Computed values

1. ferroelectric Pca2_1 ZrO2(001) film sandwiched between W(110) electrodes under short-circuit conditions, 8 cation planes thick, bcc W strained to fit the film, abrupt single-domain model, polarization counted from cubic fluorite, with 1 O removed for each outermost cation at its top interface, polarized toward the top interface, at the interface that the polarization points toward: r²SCAN+rVV10 (remark: not checked against measurements; the film reconstructed here) interlayer spacing between the last cation layer of the film and the first electrode layer 2.44 Å, vertical buckling in the electrode's terminating layer at the interface 0.23 Å, net Bader charge on the half of the electrode adjacent to the interface -5.05 e/nm²
2. shorted capacitor of tetragonal (P42/nmc) HfO2 (100) between O-ended RuO2(100) electrodes, 8 cation planes thick, clamped to the polar phase's lattice, pseudocubic indices, fourfold axis in the plane along the polar phase's long axis, rutile RuO2 strained to fit the film, abrupt single-domain model, at the narrower of its two interfaces: r²SCAN+rVV10 (remark: not checked against measurements; the film's middle turned polar; an electrode reconstructed; the film reconstructed here) interlayer spacing between the last cation layer of the film and the first electrode layer 1.60 Å, vertical buckling in the electrode's terminating layer at the interface 0.92 Å, net Bader charge on the half of the electrode adjacent to the interface -1.38 e/nm², ⟨q_Bader⟩ of the film's outermost O atoms -1.12 e, maximum O–cation rumpling at the film's termination (positive for O outward) 1.38 Å
3. ferroelectric o-phase (Pca21) HfO2 (001) layer between two grounded Ti-terminated TiN (111) contacts, 8 cation planes thick, rock-salt TiN strained to fit the film, abrupt single-domain model, polarization counted from cubic fluorite, with 1 O added for each outermost cation at its top interface, polarized toward the top interface, at the interface that the polarization points toward: r²SCAN+rVV10 (remark: not checked against measurements) interlayer spacing between the last cation layer of the film and the first electrode layer 2.77 Å, vertical buckling in the electrode's terminating layer at the interface 0.26 Å, net Bader charge on the half of the electrode adjacent to the interface 8.96 e/nm², ⟨q_Bader⟩ of the film's outermost O atoms -1.32 e, maximum O–cation rumpling at the film's termination (positive for O outward) 1.61 Å
4. ferroelectric Pca2_1 HfO2(111) film sandwiched between Ru(0001) electrodes under short-circuit conditions, 6 cation planes thick, hcp Ru strained to fit the film, abrupt single-domain model, polarization counted from cubic fluorite, with 1 O added for each outermost cation at its top interface, polarized away from the top interface, at the interface that the polarization points away from: r²SCAN+rVV10 (remark: not checked against measurements; the film reconstructed here) interlayer spacing between the last cation layer of the film and the first electrode layer 3.57 Å, vertical buckling in the electrode's terminating layer at the interface 0.16 Å, net Bader charge on the half of the electrode adjacent to the interface 7.88 e/nm², ⟨q_Bader⟩ of the film's outermost O atoms -1.06 e, maximum O–cation rumpling at the film's termination (positive for O outward) 2.38 Å
5. hexagonal wurtzite ZnO(0001) slab between the N-terminated (111) surfaces of two TiN electrodes shorted together, 8 cation planes thick, rock-salt TiN strained to fit the film, single domain, at the interface that the polarization points away from: r²SCAN+rVV10 (remark: not checked against measurements; an electrode reconstructed; an interface reacted; the film reconstructed here) interlayer spacing between the last cation layer of the film and the first electrode layer 2.96 Å, vertical buckling in the electrode's terminating layer at the interface 0.38 Å, net Bader charge on the half of the electrode adjacent to the interface 2.30 e/nm², ⟨q_Bader⟩ of the film's outermost O atoms -1.18 e, maximum O–cation rumpling at the film's termination (positive for O outward) 1.28 Å
6. ferroelectric Pca2_1 HfO2(001) film sandwiched between Mo(110) electrodes under short-circuit conditions, 8 cation planes thick, bcc Mo strained to fit the film, abrupt single-domain model, polarization counted from cubic fluorite, with 1/2 O removed and 1/2 N added for each outermost cation at its top interface, polarized toward the top interface, at the interface that the polarization points away from: r²SCAN+rVV10 (remark: not checked against measurements) interlayer spacing between the last cation layer of the film and the first electrode layer 2.78 Å, vertical buckling in the electrode's terminating layer at the interface 0.31 Å, net Bader charge on the half of the electrode adjacent to the interface 2.99 e/nm², ⟨q_Bader⟩ of the film's outermost O atoms -1.24 e, maximum O–cation rumpling at the film's termination (positive for O outward) 1.45 Å
7. hexagonal wurtzite AlN(0001) slab between the Ti-terminated (111) surfaces of two TiN electrodes shorted together, 8 cation planes thick, rock-salt TiN strained to fit the film, abrupt single-domain model, with 1/3 N removed for each outermost cation at its top interface, polarized away from the top interface, at the interface that the polarization points toward: r²SCAN+rVV10 (remark: not checked against measurements; the film reconstructed here) interlayer spacing between the last cation layer of the film and the first electrode layer 2.27 Å, vertical buckling in the electrode's terminating layer at the interface 0.00 Å, net Bader charge on the half of the electrode adjacent to the interface 4.69 e/nm², ⟨q_Bader⟩ of the film's outermost N atoms -2.41 e, maximum N–cation rumpling at the film's termination (positive for N outward) -0.64 Å
8. ferroelectric o-phase (Pca21) ZrO2 (001) layer between two grounded Ti-terminated TiN (111) contacts, 8 cation planes thick, rock-salt TiN strained to fit the film, abrupt single-domain model, polarization counted from cubic fluorite, with 1/2 O removed for each outermost cation at its top interface, polarized away from the top interface, at the interface that the polarization points toward: r²SCAN+rVV10 (remark: not checked against measurements; the film reconstructed here) interlayer spacing between the last cation layer of the film and the first electrode layer 2.66 Å, vertical buckling in the electrode's terminating layer at the interface 0.17 Å, net Bader charge on the half of the electrode adjacent to the interface 5.99 e/nm², ⟨q_Bader⟩ of the film's outermost O atoms -1.42 e, maximum O–cation rumpling at the film's termination (positive for O outward) 1.51 Å
9. P4mm KNbO3(001) slab between two LaO-terminated LaNiO3(001) electrodes held at the same potential, 17 cation planes thick, ending in NbO2, cubic perovskite LaNiO3 strained to fit the film, started as one domain, polarity named as it started, at the interface that the polarization points toward: r²SCAN+rVV10 (remark: not checked against measurements; the film split into two opposed domains, so its polarization and field are only means) interlayer spacing between the last cation layer of the film and the first electrode layer 2.12 Å, vertical buckling in the electrode's terminating layer at the interface 0.26 Å, net Bader charge on the half of the electrode adjacent to the interface 0.88 e/nm², ⟨q_Bader⟩ of the film's outermost O atoms -1.30 e, maximum O–cation rumpling at the film's termination (positive for O outward) 0.17 Å
10. w-Al0.67Sc0.33N(0001) capacitor (Pt(111) electrodes, shorted, V = 0), 8 cation planes thick, ordered alloy with zigzag chains of the rarer cation, fcc Pt strained to fit the film, abrupt single-domain model, with W in place of the metal of the electrode's first plane at its top interface, polarized away from the top interface, at the interface that the polarization points away from: r²SCAN+rVV10 (remark: not checked against measurements) interlayer spacing between the last cation layer of the film and the first electrode layer 2.46 Å, vertical buckling in the electrode's terminating layer at the interface 0.07 Å, net Bader charge on the half of the electrode adjacent to the interface 4.25 e/nm², ⟨q_Bader⟩ of the film's outermost N atoms -2.00 e, maximum N–cation rumpling at the film's termination (positive for N outward) 0.86 Å
11. tetragonal P4mm PbZr0.5Ti0.5O3(001) slab between two Co-terminated CoAl(001) contacts held at the same potential, 17 cation planes thick, ending in PbO, ordered alloy, CsCl-type CoAl strained to fit the film, abrupt single-domain model, at the interface that the polarization points away from: r²SCAN+rVV10 (remark: not checked against measurements) interlayer spacing between the last cation layer of the film and the first electrode layer 2.38 Å, vertical buckling in the electrode's terminating layer at the interface 0.22 Å, net Bader charge on the half of the electrode adjacent to the interface 1.98 e/nm², ⟨q_Bader⟩ of the film's outermost O atoms -1.15 e, maximum O–cation rumpling at the film's termination (positive for O outward) 0.54 Å
12. w-Al0.67Sc0.33N(0001) capacitor (Mo(110) electrodes, shorted, V = 0), 8 cation planes thick, ordered alloy with zigzag chains of the rarer cation, bcc Mo strained to fit the film, single domain, with 1/3 O added for each outermost cation at its top interface, polarized away from the top interface, at the interface that the polarization points away from: r²SCAN+rVV10 (remark: not checked against measurements; an interface reacted) interlayer spacing between the last cation layer of the film and the first electrode layer 2.79 Å, vertical buckling in the electrode's terminating layer at the interface 0.73 Å, net Bader charge on the half of the electrode adjacent to the interface 6.22 e/nm², ⟨q_Bader⟩ of the film's outermost N atoms -1.85 e, ⟨q_Bader⟩ of the film's outermost O atoms -1.46 e, maximum N–cation rumpling at the film's termination (positive for N outward) 2.80 Å
13. ferroelectric o-phase (Pca21) Hf0.5Zr0.5O2 (001) layer between two grounded Ti-terminated TiN (111) contacts, 8 cation planes thick, ordered alloy, rock-salt TiN strained to fit the film, abrupt single-domain model, polarization counted from cubic fluorite, with W in place of all the outermost cations and 1 O added for each outermost cation at its top interface, polarized toward the top interface, at the interface that the polarization points toward: r²SCAN+rVV10 (remark: not checked against measurements; the film reconstructed here) interlayer spacing between the last cation layer of the film and the first electrode layer 2.77 Å, vertical buckling in the electrode's terminating layer at the interface 0.38 Å, net Bader charge on the half of the electrode adjacent to the interface 11.19 e/nm², ⟨q_Bader⟩ of the film's outermost O atoms -1.21 e, maximum O–cation rumpling at the film's termination (positive for O outward) 1.84 Å
14. short-circuited Ag(001)/PbZr0.5Ti0.5O3(001)/Ag(001) capacitor with a tetragonal P4mm film, 16 cation planes thick, ending in (Zr,Ti)O2 below and PbO above, ordered alloy, fcc Ag strained to fit the film, single domain, polarized away from the top interface, at the interface that the polarization points away from: r²SCAN+rVV10 (remark: not checked against measurements; an interface reacted) interlayer spacing between the last cation layer of the film and the first electrode layer 2.52 Å, vertical buckling in the electrode's terminating layer at the interface 0.00 Å, net Bader charge on the half of the electrode adjacent to the interface 2.25 e/nm², ⟨q_Bader⟩ of the film's outermost O atoms -1.18 e, maximum O–cation rumpling at the film's termination (positive for O outward) 1.07 Å
15. a shorted capacitor of tetragonal (P4mm) PbZr0.5Ti0.5O3 (001) between Cr(001) electrodes, 16 cation planes thick, ending in (Zr,Ti)O2 below and PbO above, ordered alloy, bcc Cr strained to fit the film, abrupt single-domain model, polarized away from the top interface, at the interface that the polarization points away from: r²SCAN+rVV10 (remark: not checked against measurements) interlayer spacing between the last cation layer of the film and the first electrode layer 2.46 Å, vertical buckling in the electrode's terminating layer at the interface 0.42 Å, net Bader charge on the half of the electrode adjacent to the interface 2.89 e/nm², ⟨q_Bader⟩ of the film's outermost O atoms -1.17 e, maximum O–cation rumpling at the film's termination (positive for O outward) 0.57 Å
16. a shorted capacitor of wurtzite Ga0.67Sc0.33N (0001) between Al-ended IrAl(001) electrodes, 8 cation planes thick, ordered alloy with zigzag chains of the rarer cation, CsCl-type IrAl strained to fit the film, abrupt single-domain model, at the interface that the polarization points away from: r²SCAN+rVV10 (remark: not checked against measurements) interlayer spacing between the last cation layer of the film and the first electrode layer 2.53 Å, vertical buckling in the electrode's terminating layer at the interface 0.38 Å, net Bader charge on the half of the electrode adjacent to the interface 6.99 e/nm², ⟨q_Bader⟩ of the film's outermost N atoms -1.88 e, maximum N–cation rumpling at the film's termination (positive for N outward) 0.75 Å